r²SCAN gives Nd3Si2O8Cl in Pnma an elastic shear modulus of 51.8 GPa, an elastic modulus of 136 GPa, a Poisson ratio of 0.31, a density of 5.27 g/cc, a K of 118 GPa and an A^U of 1.2.

r²SCAN gives Ga3CoTi12 in No. 25 a ΔH_f of -0.2 eV per atom.